Task: estimate the r2SCAN on HSE06 geometries result for the Hf<sub>Al</sub>–N<sub>O</sub> complex in theta-Al<sub>2</sub>O<sub>3</sub> (charge -1, spin 1/2, on the Al site with 6 O at a mean 1.93 Å and the O site with 4 Al at a mean 1.93 Å, about Cs symmetry, nucleus: O with 3 Al at 1.77 to 1.86 Å, 3.4 Å from the atom with the most spin) (remark: in a test radical the isotropic part was over 25% off the all-electron value).
Answer: isotropic ¹⁷O hyperfine constant A<sub>iso</sub> -37.3 MHz and anisotropic ¹⁷O hyperfine coupling constant b (A∥ = a + 2b) -3.81 MHz

Task: estimate the PBEsol on HSE06 geometries result for the Hf<sub>Zr</sub>–O<sub>i</sub> complex in baddeleyite (ZrO<sub>2</sub>) (charge -1, spin 1/2, about C1 symmetry, nucleus: O with 1 Hf at 2.05 Å and 2 Zr at 2.07 to 2.12 Å, 4.48 Å from the atom with the most spin) (remark: this charge is never the stable one).
Answer: isotropic ¹⁷O hyperfine constant A<sub>iso</sub> -5.07 MHz, anisotropic ¹⁷O hyperfine coupling constant b (A∥ = a + 2b) -4.42 MHz, C<sub>Q</sub>(¹⁷O) -0.65 MHz and Voronoi spin population of the atom 0.028 electrons

Q: What does HSE06 give for the Mg<sub>Ti</sub>–H<sub>i</sub> complex in anatase (TiO<sub>2</sub>) (charge 0, spin 1/2, about Cs symmetry, nucleus: O with 3 Ti at 1.91 to 2.00 Å, 2.7 Å from the atom with the most spin, mean of 2 alike) (remark: this charge is never the stable one)?
A: The isotropic ¹⁷O hyperfine constant A<sub>iso</sub> is -9.33 MHz, the anisotropic ¹⁷O hyperfine coupling constant b (A∥ = a + 2b) is -6.34 MHz, the C<sub>Q</sub>(¹⁷O) is -1.17 MHz, the asymmetry parameter η is 0.76, the Voronoi spin population of the atom is 0.036 electrons and the net s-electron spin within the atom's projector augmented-wave sphere is 0.001 electrons.

Q: What does HSE06 give for the Sc<sub>Hf</sub>–Ta<sub>Hf</sub> complex in m-HfO<sub>2</sub> (charge +1, spin 1/2, about C1 symmetry, nucleus: O with 3 Hf at 2.04 to 2.15 Å, 2.76 Å from the atom with the most spin)?
A: The isotropic ¹⁷O hyperfine constant A<sub>iso</sub> is -8.61 MHz, the anisotropic ¹⁷O hyperfine coupling constant b (A∥ = a + 2b) is -9.14 MHz, the C<sub>Q</sub>(¹⁷O) is -1.22 MHz, the asymmetry parameter η is 0.54, the Voronoi spin population of the atom is 0.052 electrons and the net s-electron spin within the atom's projector augmented-wave sphere is 0.001 electrons.